At the r2SCAN level, BAs (boron arsenide) (F-43m) (constant hydrostatic P = 4 GPa, tension ∥ [111], other σ_ij relaxed, σ and ε referenced to the state under P alone) shows a shortest interatomic distance d(B–As) at the highest stress for pairs that were neighbours before straining of 2.07 Å and a length of the longest original B–As bond at the stress maximum of 2.38 Å.